First-principles data

Crystal  Case  Method  Remark  Transition-state energy relative to the separated reactants [eV]  Reverse activation barrier with an intermediate as starting state [eV]
α-cristobalite SiO2(101) with 4.9 single silanols per nm²  reaction O-Hf(NEtMe)3* + O3 → O-Hf(NEtMe)2(NMeCHMe-OOOH)* (oxidant's insertion; following O-H* + Hf(NEtMe)4 → O-Hf(NEtMe)3* + HNEtMe; the grafted Hf is bonded to one O and one OH of the surface), 1.63 nm² cell  rev-vdW-DF2//r2SCAN+rVV10  not checked against measurements; a higher saddle may lie on the way; a spin crossing wasn't calculated; one determinant describes ozone poorly  -1.11  1.24